Simulation summary

Cmcm VB(001) on P63/mmc MoS2(0001) / r²SCAN+rVV10 with HSE06 band edges (remark: this method failed a lab check: a barrier's change between two metals on one substrate) / φ_Bn: 0.478 eV / φ_Bp: 0.968 eV
SrN₂O₆ (100) covered by VB (010) / r²SCAN+rVV10 with HSE06 band edges (remark: this method failed a lab check: a barrier's change between two metals on one substrate) / φ_Bn: 1.57 eV / φ_Bp: 4.21 eV
VSe₂/1L-MoSe₂ junction / r²SCAN+rVV10 with HSE06 band edges (remark: this method failed a lab check: a barrier's change between two contacts, against spectra) / φ_Bn: 1.21 eV / φ_Bp: 0.591 eV
P4/mcc NbTe4(100) on I-42d ZnSnAs2(110) / r²SCAN+rVV10 with HSE06 band edges (remark: this method failed a lab check: a barrier's change between two metals on one substrate) / φ_Bn: 0.392 eV / φ_Bp: 0.251 eV
LaP (100) covered by TaIr₃ (100) / r²SCAN+rVV10 with HSE06 band edges (remark: this method failed a lab check: a barrier's change between two metals on one substrate) / φ_Bn: -0.334 eV / φ_Bp: 0.408 eV
Fm-3m TiN(100) on F-43m YNiSb(100) / r²SCAN+rVV10 with HSE06 band edges (remark: this method failed a lab check: a barrier's change between two metals on one substrate) / φ_Bn: 0.164 eV / φ_Bp: 0.237 eV
a-Sr₀.₇Zr₀.₃O₁.₃/4H-SiC gate stack / r²SCAN with hybrid band edges (remark: a learned potential made the glass; this method failed a lab check: barrier for electrons) / conduction band discontinuity (barrier for electrons): -0.241 eV
B₆As (01-12) covered by Mg (0001) / r²SCAN+rVV10 with HSE06 band edges (remark: this method failed a lab check: a barrier's change between two metals on one substrate) / φ_Bn: 1.06 eV / φ_Bp: 2.33 eV